DFT results

Task: estimate the DFT (r2SCAN) result for Fe on Sc's site in cubic Sc2O3 (Ia-3) (on the 8a site with 6 O neighbours at a mean 2.12 Å).
Answer: Bader charge of the Fe atom in charge state +2 2.00 e, Bader charge of the Fe atom in charge state +1 1.95 e, Bader charge of the Fe atom in charge state 0 1.88 e, Bader charge of the Fe atom in charge state -1 1.44 e and Bader charge of the Fe atom in charge state -2 1.16 e

Q: What does DFT (r2SCAN) give for Fe on Pb's site in Pb2ZrTiO6 (R3m) (on the 3a site with 9 O neighbours at a mean 2.77 Å)?
A: The Bader charge of the Fe atom in charge state +3 is 1.67 e, the Bader charge of the Fe atom in charge state +2 is 1.73 e, the Bader charge of the Fe atom in charge state +1 is 1.52 e, the Bader charge of the Fe atom in charge state 0 is 1.34 e, the Bader charge of the Fe atom in charge state -1 is 1.06 e and the Bader charge of the Fe atom in charge state -2 is 0.94 e.

Task: estimate the r2SCAN+rVV10 result for a top Fe atom (originally bonded to 5 O) carrying 3 hfac (the surface has 3 H on its O atoms) on clean (01-12)-oriented α-Fe2O3 slab (surface area of 1.35 nm² per cell) (remark: a state may be metastable; crowded by its periodic images).
Answer: Bader net atomic charge (NAC) of Fe 1.90 e, Q_Bader(ligands, total) -2.32 e, outward atomic displacement of Fe 1.26 Å, shortest bond distance from the Fe atom to the surface 1.95 Å and number of bonds anchoring the iron atom to the surface that remain 3